First-principles data

r2SCAN meta-GGA gives SrNi2Sn (R-3m) an electrons per atom (filled shells, Ni 3d) of 9.0, a band centre from the Fermi level (filled shells, Ni 3d) of -1.63 eV, an electrons per atom (filled shells, Sn 5s) of 1.5, a band centre from the Fermi level (filled shells, Sn 5s) of -8.19 eV, an electrons per atom (filled shells, Sn 5p) of 3.5 and a band centre from the Fermi level (filled shells, Sn 5p) of -3.08 eV.
r2SCAN meta-GGA predicts that Ni6ZnGa (P4/mmm) has an electrons per atom (filled shells, Ni 3d) of 8.9, a band centre from the Fermi level (filled shells, Ni 3d) of -1.90 eV, an electrons per atom (filled shells, Zn 3d) of 10, a band centre from the Fermi level (filled shells, Zn 3d) of -7.21 eV, an electrons per atom (filled shells, Ga 4s) of 1.3 and a band centre from the Fermi level (filled shells, Ga 4s) of -7.56 eV.
r2SCAN+rVV10 gives Ac2Ni2Br (R-3m) a states at Fermi level with spin-orbit coupling of 0.73 per eV per atom.
r2SCAN meta-GGA predicts that FrTcF6 (R-3m) has an energy above hull of 0.0 meV/atom, a density of 4.62 g/cm³ and a formation energy with spin-orbit coupling of -2.599 eV/atom.
r2SCAN+rVV10 predicts that CsK(OH)I (P2_1/m) has a volume of 29.2 Å³/atom.
r2SCAN meta-GGA predicts that Sc2Co3Pt (P6_3/mmc) has a formation energy of -0.56 eV/atom.
r2SCAN meta-GGA predicts that Mg2Ti3VS8 (Cm) has a bulk over shear modulus of 2.80, a longitudinal sound speed of 6.31 km/s, a transverse sound speed of 3.11 km/s, a mean sound speed of 3.49 km/s, a Debye temperature of 385 K and a minimum lattice thermal conductivity of 0.96 W/(m K).
r2SCAN+rVV10 predicts that BaBi (C2/m) has a formation energy of -1.05 eV/atom.
r2SCAN meta-GGA predicts that Rh2MnAl (P4/mmm) has a permittivity at 633 nm (ε1) of 0.60 and a permittivity at 633 nm (ε2) of 18.
r2SCAN meta-GGA predicts that Pd6Zn2Bi (C2/m) has a colour CIELAB (L*) of 83, a colour CIELAB (a*) of 1, a colour CIELAB (b*) of 6 and a colour CIELAB (C*) of 6.
r2SCAN meta-GGA gives YSc2Ru (Immm) an electrons per atom (filled shells, Y 4d) of 2.1, a band centre from the Fermi level (filled shells, Y 4d) of -1.59 eV, an electrons per atom (filled shells, Sc 3d) of 1.8, a band centre from the Fermi level (filled shells, Sc 3d) of -1.30 eV, an electrons per atom (filled shells, Ru 4d) of 7.6 and a band centre from the Fermi level (filled shells, Ru 4d) of -2.03 eV.
r2SCAN+rVV10 predicts that AlSn4Se6 (P1) has a nearest neighbours (Al–Se) of 2.35 Å and a nearest neighbours (Sn–Se) of 2.53 Å.